Calculated properties

GGA-PBEsol predicts that the (11-20) face of Mg5Zn (space group No. 187) (d_slab = 6.3 Å) has a theoretical VBM–CBM gap of 0.0 eV.

r²SCAN predicts that MgScZr (space group No. 107) has a cell length a of 3.263 Å, a unit cell dimension c of 13.20 Å, a D_calc of 3.791 g cm⁻³, an average distance from each atom to its closest neighbor of 3.149 Å and a minimum atomic pair distance r_min of 3.122 Å.

HSE gives Si_Al (next to 4 P) in InAl3P3Sb (space group No. 160) (site fraction 1/12) a theoretical HOMO-LUMO energy gap ΔEHL of 0.000 eV.

PET-OMat-S (machine-learned potential) predicts that the (110) face of FeNi2 (space group No. 139) (d_slab = 5.2 Å) has a surface energy γ of 2.5 J m-2.

GGA-PBEsol gives Al_In in chalcopyrite AISe (site fraction 1/8) a ΔE_sub of -0.7 eV.

LDA gives LaYPS (space group R3m) a density of states within about 0.2 eV of the Fermi energy of 0.352 states/eV per atom and an average band velocity magnitude at EF of 6.741 10⁵ m/s.

MS-B86bl gives Pd14BiPbAs4 (space group No. 65) a formation enthalpy of -0.4 eV per atom.

r²SCAN gives the (010) face of La4Bi2AsN2 (space group No. 12) (d_slab = 8.3 Å) an average distance from each atom to its closest neighbor of 2.463 Å, a height difference between the highest and lowest nuclei in the film of 6.333 Å and a minimum atomic pair distance r_min of 2.076 Å.

r²SCAN gives a (100) film of TiPd2Sn (about 8 Å thick ({110} on the underlying tetragonal axes), with Pt for the outermost Pd) a work function φ of 4.5 eV.

r²SCAN gives Ca5Mg (space group P-62m) a density of states within about 0.4 eV of the Fermi energy of 1.040 states/eV per atom.

vdW-DF2 gives Sc3MnRu2 (space group P4/mmm) a density of states within about 0.4 eV of the Fermi energy of 0.813 states/eV per atom, a spin polarization around the Fermi energy of -37.16 % and a highest spin moment of any atom of 2.667 μ_B.

r²SCAN predicts that CaGaAsO (space group No. 186) has a mh* (harmonic average over directions) of 0.235 m_e.

r2SCAN+D3(BJ) gives K4In4AsP3 (space group No. 1) a theoretical VBM–CBM gap of 0.9 eV.

r2SCAN+SOC predicts that TaIr (space group No. 51) has a theoretical VBM–CBM gap of 0.0 eV.

r²SCAN predicts that the (11-20) face of NaAcPo2 (space group No. 166) (d_slab = 7.2 Å) has a surface energy γ of 0.6 J m-2.

LDA gives Br_S in UPS (space group No. 129) (12.5% Br doping) a density of states within about 0.4 eV of the Fermi energy of 1.846 states/eV per atom, a spin polarization around the Fermi energy of 51.92 %, a total magnetization of the cell of 15.04 μ_B and a highest spin moment of any atom of 1.875 μ_B.

PET-MAD-S 1.6+D3(BJ) (machine-learned potential) predicts that ordered InTe0.5Se0.5 (space group No. 10) has a bulk modulus K of 26 GPa.

HSE gives BaLaPSe (space group No. 160) a cell volume per atom of 32 Å³/atom.

r²SCAN predicts that the (001) face of MgPd2As (space group No. 63) (d_slab = 3.6 Å) has an average distance from each atom to its closest neighbor of 2.555 Å, a height difference between the highest and lowest nuclei in the film of 2.797 Å and a minimum atomic pair distance r_min of 2.469 Å.

sX-LDA gives a nanosheet of ordered PtS1.5Se0.5 (space group No. 11) (1-layer) (remark: doubtful: this k-mesh is coarse for a metal) a valence band maximum below the vacuum level of 6.6 eV.

r²SCAN predicts that CdHg4SeS3Te (space group No. 21) has a formation enthalpy of -0.3 eV per atom.

GGA-PBEsol gives Pb_In (3-fold site) in diindium sulfide (In2S) (space group No. 166) (site fraction 1/16) a ΔE_sub of 0.4 eV.

HSE gives Au_Cu (site 2 of 2) in Cu3Zn (space group No. 139) (site fraction 1/24) a ΔE_sub of -0.2 eV.

N12-SX predicts that the (100) face of CsAlH2 (space group No. 63) (d_slab = 11.9 Å) has an electron affinity of 1.5 eV.